Simulation summary

At the SCAN level, monoclinic Cu₄Mg₂SiGeSe₃S₅ (Cm, No. 8) (remark: doubtful: it includes the strain energy of another functional's geometry) shows an energy of mixing ΔE_mix (reference states: Cu₄Mg₂SiGeS₈ and Cu₄Mg₂SiGeSe₈, both in space group Amm2) of 5.818 meV/atom. At the DFT-LDA level, monoclinic Cu₄Mg₂SiGeSe₇S (Pm, No. 6) (remark: doubtful: it includes the strain energy of another functional's geometry) shows an energy of mixing ΔE_mix (reference states: Cu₄Mg₂SiGeS₈ and Cu₄Mg₂SiGeSe₈, both in space group Amm2) of -0.308 meV/atom.